1. monoclinic Fe3MnCo2Ni6 (Pm): SCAN (remark: doubtful: it includes the strain energy of another functional's geometry) E_form -0.10 eV/atom